Compound & Symmetry & Functional & Remark & Surface energy σ [J/m²] \\
\hline
(311)-oriented cubic BiRb$_{3}$ surface & Fm$\bar{3}$m & r²SCAN+rVV10 & perhaps lowered by a distortion & 0.34 \\